Calculated properties

Within r²SCAN, a sheet of WSSe (+0.8% biaxial strain in its plane) (remark: doubtful) is found to have an ionization potential of 5.95 eV.
A two-dimensional crystal of Ga2SeS (+2% uniaxial strain along the shortest lattice vector, other dimensions fixed) was studied in HSE (remark: doubtful), where its ionization potential equals 6.40 eV.
Within WC, a two-dimensional crystal of GeSb2Te4 is found to have an ionization potential of 4.97 eV.
Within HSEsol, a two-dimensional crystal of Sn4S5Se3 (in-plane uniaxial ε = +1%, ⊥ shortest lattice translation, other dimensions kept constant) (remark: doubtful) is found to have an ionization potential of 6.71 eV.
Within GGA-PBEsol, a two-dimensional crystal of WTe2 (under an in-plane biaxial strain of +3%) is found to have an ionization potential of 4.88 eV.
A two-dimensional crystal of Bi4S3Te3 was studied in DFT-LDA (remark: doubtful), where its ionization potential equals 5.56 eV.
A two-dimensional crystal of WMoO6 (+1.5% uniaxial strain along the shortest lattice vector, other dimensions fixed) was studied in PBEsol+U (remark: doubtful), where its ionization potential equals 8.17 eV.
Within DFT-LDA, a two-dimensional crystal of CrCl3 (in the CrBr3 lattice) is found to have an ionization potential of 6.88 eV.
Within PBE0@PBE, a two-dimensional crystal of HfZrN2I2 (remark: doubtful) is found to have an ionization potential of 5.80 eV.
Within GGA-PBE, a two-dimensional crystal of VS2 (under an in-plane biaxial strain of +3%) is found to have an ionization potential of 5.96 eV.
A two-dimensional crystal of TiS3 was studied in r²SCAN, where its ionization potential equals 5.59 eV.
A two-dimensional crystal of PbZrBr6 (under an in-plane biaxial strain of -1.5%) was studied in HSE06@PBE, where its ionization potential equals 7.51 eV.